Simulation summary

* the gas-phase reaction B(OMe)3 → BH(OMe)2 + HCHO: CCSD(T)//PBE0-D3(BJ) (remark: not checked against measurements) reaction enthalpy at 298 K 206.6 kJ/mol
* perovskite SrTiO₃ with 1 W substituting for Ti and 1 Sr vacancy per 4 formula units, lowest-energy config. found, stress = 0, SG P1, pseudocubic a ≤ b ≤ c: DFT-LDA (remark: not checked against measurements; omits the quantum motion that keeps real SrTiO3 non-polar; includes local shifts around the defects) mean polar displacement of Ti along a 0.006 Å, mean polar displacement of Ti along b 0.030 Å, mean polar displacement of Ti along c 0.111 Å